V5SeS3 [Cm] / RPA@r2SCAN / formation energy referenced to the I4/m phases of V5Se4 and V5S4 7.691 meV/atom